DFT results

compound	system	method	remark	effective U parameter (correlation energy) [eV]
+2 charged peroxide defect (self-trapped holes) in amorphous InGaZnO$_4$ with a low density of 5.53 g cm⁻³	on atoms within a few Å of an O site at the top of the valence band, originally bonded to Ga at 2.00 Å, Zn at 2.06 Å, In at 2.08 Å, In at 2.16 Å	DD-PBE0	a learned potential made the glass; not checked against measurements, and a related check on crystals missed; a single hole may be bound too weakly; one site in one model; includes a lasting rearrangement of the glass; a lower form of another sort isn't counted	-0.15